Simulation summary

Crystal & Symmetry & System & Method & Electron affinity (EA) [eV] & experimental value \\
\hline
trimagnesium diphosphide (111) & Pn$\bar{3}$m & slab thickness = 13.8 Å & GGA-PBEsol & 3.15 & - \\
Hf2ZrSe3S3 & - & sheet & HSE06@PBE & 4.69 & - \\
Cd$_{2}$In$_{2}$O$_{5}$ & P$\bar{3}$m1 & free-standing 2D crystal, 2-layer-thick film & HSE06@PBE & 7.08 & - \\
CuInTe2 & I-42d & (110) surface, 8.7 Å film & GGA-PBE & 3.77 & - \\
zinc-blende aluminum monophosphide (110) & F$\bar{4}$3m & slab thickness = 7.8 Å & HSEsol & 4.18 & - \\
orthorhombic lithium magnesium nitride (001) & - & slab thickness = 10.0 Å & GGA-PBEsol & 2.48 & - \\
Al$_{6}$As$_{4}$SbP (010) & Cm & slab thickness = 12.3 Å & PBEsol+D3(BJ) & 4.39 & - \\
CsCrS$_{2}$ (11$\bar{2}$0) & R$\bar{3}$m & slab thickness = 7.3 Å & GGA-PBEsol & 2.59 & - \\
hafnium zirconate (010) & Pc & slab thickness = 10.1 Å & HSE06@PBE & 2.95 & - \\
aurous bromide & - & free-standing 2D crystal & WC & 3.33 & - \\
zinc-blende SiGe (110) & - & H-terminated 6.0 Å slab & SCAN & 3.14 & - \\
rock-salt barium monosulfide (001) & - & slab thickness = 19.3 Å & r²SCAN & 1.98 & BaS (cubic, Fm-3m): electron affinity 0.84 eV (800 K) \\
tetragonal germanium(IV) oxide (001) & - & slab thickness = 7.3 Å & HSE06@PBE & 6.49 & - \\
AlInO$_{3}$ (11$\bar{2}$0) & R3c & slab thickness = 5.2 Å & GGA-PBEsol & 4.83 & - \\
zinc-blende gallium monoarsenide (110) & - & slab thickness = 4.0 Å & rev-vdW-DF2 & 3.90 & electron affinity 4.07 eV (single crystal, (110) face, photoelectric threshold minus gap) \\
dilithium cyanamide (100) & I4/mmm & slab thickness = 7.4 Å & GGA-PBE & 1.40 & - \\